Calculated properties

Calculations on SrB2O4 (No. 66) with MACE-MPA-0 (machine-learned potential) yield an incompressibility of 98 GPa.
With r²SCAN+D3(BJ), we obtain for ZrP2O6H2 (No. 164) (at the lattice parameters of ZrP2O6F2) an incompressibility of 28 GPa.
With MACE-MPA-0 (machine-learned potential), we obtain for ordered Sr0.75Ca0.25O (No. 221) an incompressibility of 88 GPa.
With PET-OMat-S (machine-learned potential), we obtain for LuMgF5 (No. 15) an incompressibility of 88 GPa.